DFT results

Task: estimate the r²SCAN result for an ordered alloy with Sn on 1 of 8 In sites in indium phosphide InP (space group F-43m) (neutral In7SnP8 supercell, space group F-43m, (111)[11-2] shear, all other stress components relaxed) (remark: on a coarse k-mesh that may miss the band edges).
Answer: band gap (from the highest filled to the lowest empty level, so zero if the guest adds carriers, at r2SCAN's highest stress) 0.00 eV